First-principles data

When BiInO3 (space group Pna21) is calculated with DFT (r2SCAN), the lowest frequency by r2SCAN among the optical phonons at the zone's centre and the waves that double the cell is 45 cm⁻¹.

We ran DFT (r2SCAN) on Hg2In2S (space group R-3m) and found that its lowest frequency by r2SCAN among the optical phonons at the zone's centre and the waves that double the cell is 25 cm⁻¹.